Calculated properties

r2SCAN+rVV10 run on orthorhombic CaYNi4Si4 (space group Cmmm), Au-on-Ni substitution (Au_Ni), site fraction 1/12 finished: DOS within ~0.4 eV of E_F = 0.584 states/eV per atom
DFT-PBEsol run on hexagonal PtCu6Zn (space group P-6m2), Au-on-Cu substitution (Au_Cu) (site 1 of 2), site fraction 1/18 finished: DOS within ~0.4 eV of E_F = 0.346 states/eV per atom
PET-MAD-S 1.6 (machine-learned potential) run on monoclinic In3NAsSb (space group Cm), neutral vacancy on the In sublattice (V_In) (site 2 of 3), 36-atom simulation cell, with respect to the elemental phases finished: defect formation enthalpy ΔH_f = 1.9 eV
rVV10 run on trigonal SnGeTe3 (space group P-31m) finished: volume = 33 Å3/atom
DFT-r2SCAN run on tetragonal HfPtPd2 (space group P4/mmm) finished: heat of formation = -1.0 eV/atom
DFT-r2SCAN run on orthorhombic MgCd2S3 (space group Cmc2_1), (010) slab, 3.5 Å thick finished: electron affinity = 3.2 eV
DD-RSH-CAM run on Ba2BiNbO6 (space group R3), neutral Nb interstitial, 30-atom cell (remark: doubtful) finished: total magnetization of the cell = 0.500 Bohr magnetons, largest atomic spin magnetic moment = 0.204 Bohr magnetons
DFT-HSE06 run on monoclinic Ni6CuAl5 (space group C2/m), Ga-on-Ni substitution (Ga_Ni) (next to 7 Al, 1 Cu and 6 Ni), site fraction 1/12 finished: DOS within ~0.4 eV of E_F = 0.285 states/eV per atom
DFT-HSE06 run on rhombohedral YScSb2 (space group R-3m), Ge-on-Sb substitution (Ge_Sb), site fraction 1/14 (remark: doubtful: it includes the strain energy of another functional's geometry) finished: ΔE_sub = 1.2 eV
SCAN+rVV10 run on trigonal BaSr2V3O9 (space group P-3m1) (remark: doubtful: it includes the strain energy of another functional's geometry) finished: heat of formation = -3.1 eV/atom
DFT-PBEsol run on Rh4Co (space group I4/m) finished: lattice parameter along the a axis = 5.897 Å, length of lattice vector c = 3.728 Å
DFT-HSE06 run on orthorhombic CsO4I (space group Pnma), (001) surface, 21.6 Å film finished: ionisation energy = 8.6 eV
r2SCAN+rVV10 run on Fe15Ni (space group Pm-3m), neutral Fe vacancy (site 4 of 4), 32-atom cell, Ni-rich finished: defect formation enthalpy ΔH_f = 2.2 eV
PBEsol+SOC run on PuH3 (space group P63/mmc) (remark: not the ground state) finished: DOS within ~0.4 eV of E_F = 1.141 states/eV per atom, largest atomic spin magnetic moment = 4.407 Bohr magnetons, maximum on-site orbital magnetic moment (absolute value) = 2.725 Bohr magnetons
HSE06+D3 run on trigonal Mg2Ga2S5 (space group P-3m1), nanosheet, number of layers: 2 finished: computed minimum direct band gap = 2.495 eV, hole effective mass (harmonic mean over directions) = 0.586 mₑ
TM run on tetragonal ordered Hf0.5Ti0.5Ir2Zn (space group I-4m2) (remark: doubtful: it includes the strain energy of another functional's geometry) finished: heat of formation = -0.6 eV/atom
DFT-HSE06 run on La3Ni2Ge2 (space group Immm), (100) surface, 8.5 Å film (remark: doubtful: it includes the strain energy of another functional's geometry) finished: γ_surf = 1.1 J/m^2
DFT (LDA) run on rhombohedral Cs4BeAs2 (space group R-3m) finished: ε_s = 9
mBEEF run on VB3 (space group C2/m), (001) surface, 11.0 Å film finished: work function φ = 4.4 eV
DFT-r2SCAN run on orthorhombic AgAlSSe (space group I2_12_12_1) finished: computed largest gap near E_F = 2.086 eV, computed electronic gap between occupied and empty levels = 2.086 eV
GW (G₀W₀@r2SCAN) run on rhombohedral ScInSe2 (space group R-3m) finished: computed electronic band gap = 0.6 eV
DFT-PBEsol run on Nb (space group Im-3m) finished: DOS within ~0.4 eV of E_F = 1.420 states/eV per atom
r2SCAN+rVV10 run on cubic MnRhNiGa (space group F-43m) finished: DOS within ~0.2 eV of E_F = 0.278 states/eV per atom, average Fermi velocity = 6.854 10⁵ m/s, electron spin polarization in an energy window around E_F = 34.73 %, largest atomic spin magnetic moment = 3.854 Bohr magnetons
DFT-r2SCAN run on InSbTe4 (space group C2/m) finished: DOS within ~0.2 eV of E_F = 0.532 states/eV per atom
MS-B86bl run on hexagonal Sc4GaC2Bi (space group P-6m2), neutral vacancy on the Sc sublattice (V_Sc) (site 1 of 2), 32-atom simulation cell, with respect to the elemental phases (remark: doubtful: it includes the strain energy of another functional's geometry) finished: defect formation enthalpy ΔH_f = 4.8 eV
DFT-PBEsol run on tetragonal Mg4La3 (space group I4/mmm), (101) slab, 10.3 Å thick finished: computed electronic band gap = 0.0 eV
DFT-r2SCAN run on monoclinic Au4Ag3Sn2 (space group C2/m) finished: shortest interatomic distance = 2.859 Å
DFT-HSE06 run on monoclinic ordered CuIn0.5Ga0.5SeTe (space group C2), (100) slab, 11.8 Å thick finished: computed electronic band gap = 1.7 eV
DFT-PBEsol run on LaScNi2Si2, (11-20) film, about 8 Å thick (on the ordered crystal's own axes), with Ce for the outermost La finished: work function φ = 3.9 eV
DFT-r2SCAN run on monoclinic Au2GaTe3 (space group Cc), (010) slab, 19.7 Å thick finished: work function φ = 5.1 eV
DFT-r2SCAN run on Cs3CdH5 (space group I4/mcm), neutral H vacancy (6-fold site), 36-atom cell finished: total magnetization of the cell = 1 Bohr magnetons, largest atomic spin magnetic moment = 0.027 Bohr magnetons
r2SCAN+rVV10 run on orthorhombic ordered PbSnSe0.5STe0.5 (space group Amm2) finished: average Se nearest-neighbor distance = 2.862 Å